## Zr$_{4}$IrGa(100) slab (I422, #97), 13.2 Å thick
HSE06 results
work function: 3.28 eV

## Ca2Pd4InSb3 (P-4m2)
r2SCAN results
lattice constant a: 4.480 Å
lattice constant c: 11.09 Å